{"formula": "Ba₃P₃O₁₀Br", "sg": "P2₁2₁2₁", "xc": "DFT (r2SCAN)", "mean net atomic charge of Ba from Bader analysis [e]": 1.69, "mean net atomic charge of P from Bader analysis [e]": 3.87, "mean net atomic charge of O from Bader analysis [e]": -1.59, "mean net atomic charge of Br from Bader analysis [e]": -0.78}
{"formula": "Mn₂ZrF₈", "sg": "I4̄", "xc": "r2SCAN+U", "elastic constant C16 [GPa]": -0.3}
{"formula": "CH₈N₄O₄S", "sg": "P1̄", "xc": "hybrid DFT (HSE06)", "calculated minimum vertical gap between the valence and conduction bands [eV]": 7.07, "calculated electronic band gap E_g with SOC included [eV]": 7.01}
{"formula": "Ta₂MoAu", "sg": "P4/mmm", "xc": "DFT (r2SCAN)", "interband contribution to ε_2 at 0.5 eV": 51, "interband contribution to ε_2 at 0.75 eV": 37, "interband contribution to ε_2 at 1 eV": 29, "interband contribution to ε_2 at 1.25 eV": 25, "interband contribution to ε_2 at 1.5 eV": 19, "interband contribution to ε_2 at 2 eV": 21}
{"formula": "Y2TeO6", "sg": "P321", "xc": "r2SCAN shifted to the HSE06 gap", "ordinary-ray index of refraction at a wavelength of 589 nm": 1.88, "real part of the refractive index for E ∥ c at 589 nm": 1.87}
{"formula": "Li3FeN2", "sg": "Ibam", "xc": "DFT (r2SCAN)", "magnetic moment [μB per atom]": 0.00}
{"formula": "Au₂InGaTe₄", "sg": "I4̄", "xc": "r2SCAN+rVV10", "N_5d(E_F) of Au in states/(eV·Au atom)": 0.002, "N_5s(E_F) of In in states/(eV·In atom)": 0.00, "N_5p(E_F) of In in states/(eV·In atom)": 0.00, "N_4s(E_F) of Ga in states/(eV·Ga atom)": 0.00, "N_4p(E_F) of Ga in states/(eV·Ga atom)": 0.00, "N_5s(E_F) of Te in states/(eV·Te atom)": 0.00}
{"formula": "Sr₂Ga₅Ge", "sg": "Cmcm", "xc": "DFT (r2SCAN)", "Re(ε) at 633 nm": 4.1, "imaginary part of the dielectric function at 633 nm": 27}
{"formula": "ZrRhPd", "sg": "Cm", "xc": "DFT (r2SCAN)", "mean net atomic charge of Zr from Bader analysis [e]": 1.71, "mean net atomic charge of Rh from Bader analysis [e]": -0.95, "mean net atomic charge of Pd from Bader analysis [e]": -0.76}
{"formula": "Zr₆RhAs₂", "sg": "P6̄2m", "xc": "DFT (r2SCAN)", "worst-axis ρ_0λ [×10⁻¹⁶ Ω m²]": 28.7}
{"formula": "PtSnSb", "sg": "P2₁/c", "xc": "DFT (r2SCAN)", "unscreened plasma frequency [eV]": 4.56, "rms band velocity at the Fermi level [×10⁵ m/s]": 7.95, "product of electrical resistivity ρ and carrier mean free path λ [×10⁻¹⁶ Ω m²]": 20.2, "lowest Drude plasma frequency [eV]": 3.17, "maximum Drude plasma frequency [eV]": 5.26, "resistivity–mean free path product along the best axis [×10⁻¹⁶ Ω m²]": 15.7}
{"formula": "Rb2SrI2Cl2", "sg": "I4/mmm", "xc": "hybrid DFT (HSE06)", "calculated minimum vertical gap between the valence and conduction bands [eV]": 4.95, "calculated electronic band gap E_g with SOC included [eV]": 4.62, "calculated minimum direct band gap with spin-orbit coupling [eV]": 4.62}
{"formula": "V₄WRu", "sg": "Cmmm", "xc": "DFT (r2SCAN)", "N(E_F) including spin-orbit coupling [per eV per atom]": 0.47, "cohesive energy E_c including the spin-orbit interaction [eV/atom]": 5.62}
{"formula": "MgNi₂RhC", "sg": "P4/mmm", "xc": "DFT (r2SCAN)", "N_3d(E_F) of Ni in states/(eV·Ni atom)": 0.75, "N_4d(E_F) of Rh in states/(eV·Rh atom)": 0.54, "N_2p(E_F) of C in states/(eV·C atom)": 0.44}
{"formula": "K3Cr2P3S12", "sg": "P21/c", "xc": "r2SCAN+rVV10", "mean Bader atomic volume of potassium [Å³]": 22.3, "mean Bader atomic volume of chromium [Å³]": 9.8, "mean Bader atomic volume of phosphorus [Å³]": 10.1, "mean Bader atomic volume of sulfur [Å³]": 31.3}
{"formula": "ThOsSi₃", "sg": "I4mm", "xc": "DFT (r2SCAN)", "shear modulus of elasticity [GPa]": 74.7, "Young modulus [GPa]": 191, "Poisson's ratio σ": 0.28, "D_calc [g/cm³]": 9.39, "bulk modulus B [GPa]": 141, "universal anisotropy index A^U": 0.09}
{"formula": "NiSn₂F₆", "sg": "C2/c", "xc": "r2SCAN+U", "remark": "elastically unstable", "elastic constant C11 [GPa]": 63.8, "elastic constant C12 [GPa]": 27.2, "elastic constant C13 [GPa]": 16.8, "elastic constant C22 [GPa]": 75.5, "elastic constant C23 [GPa]": 24.7, "elastic constant C33 [GPa]": 41.6}
{"formula": "Li₃Ce₂YSe₆", "sg": "C2/m", "xc": "DFT (r2SCAN)", "electron effective mass [mₑ]": 0.96}
{"formula": "Ni₇PtSi₈", "sg": "P1̄", "xc": "DFT (r2SCAN)", "elastic constant C44 [GPa]": 125, "elastic constant C55 [GPa]": 115, "elastic constant C66 [GPa]": 84.8, "elastic constant C14 [GPa]": 0.2, "elastic constant C15 [GPa]": 0.2, "elastic constant C16 [GPa]": 13.6}
{"formula": "Ba₂Zn₄In₃Al", "sg": "P4̄m2", "xc": "DFT (r2SCAN)", "unscreened plasma frequency [eV]": 5.05, "rms band velocity at the Fermi level [×10⁵ m/s]": 7.75, "product of electrical resistivity ρ and carrier mean free path λ [×10⁻¹⁶ Ω m²]": 15.4, "lowest Drude plasma frequency [eV]": 4.29, "maximum Drude plasma frequency [eV]": 5.39, "resistivity–mean free path product along the best axis [×10⁻¹⁶ Ω m²]": 13.3}
{"formula": "PbIrBr6", "sg": "C2/m", "xc": "r2SCAN+rVV10", "main component V_zz of the EFG tensor at Pb [×10²¹ V/m²]": -12.7, "Pb quadrupolar asymmetry parameter η_Q": 0.37}
{"formula": "NaZnPOS3", "sg": "P1", "xc": "r2SCAN shifted to the HSE06 gap", "refractive index (589 nm, 26° from c)": 1.92, "n (λ = 589 nm, E at 53° to b)": 2.14, "RI at 589 nm (vibration direction 50° from a)": 2.14}
{"formula": "CuZn₂GaTe₄", "sg": "I4̄2m", "xc": "hybrid DFT (HSE06)", "calculated minimum vertical gap between the valence and conduction bands [eV]": 1.77, "calculated electronic band gap E_g with SOC included [eV]": 1.51, "calculated minimum direct band gap with spin-orbit coupling [eV]": 1.51}
{"formula": "RaGa₂Br₈", "sg": "C2/m", "xc": "r2SCAN+rVV10", "mean Bader atomic volume of radium [Å³]": 33.7, "mean Bader atomic volume of gallium [Å³]": 12.4, "mean Bader atomic volume of bromine [Å³]": 38.9}